With r2SCAN+D3(BJ), we obtain for WSeTe (space group P6₃mc) (constrained to the ReSeTe lattice) a calculated Eg of 0.38 eV.
With DD-r2SCANH, we obtain for elpasolite Cs₂KGaF₆ a calculated Eg of 11.89 eV.